Simulation summary

crystal & system & theory & remark & total Bader charge of the molecule [e] & molecular bond length [Å] & displacement of the most displaced atom of the amorphous host [Å] & deformation energy of the glass [eV] \\
\hline
densified amorphous SiO2 & one Cl2 molecule, at one cell's bottleneck, in a ring of 9 Si and 9 O atoms, centred 1.81 Å from the nearest atom of the undisturbed glass, closest contact Cl to O 2.54 Å, at the transition state & r²SCAN+rVV10 & the glass is a bond-switching model; for the intact gas, which may also react with the glass & 0.00 & 1.977 & 0.91 & 1.93 \\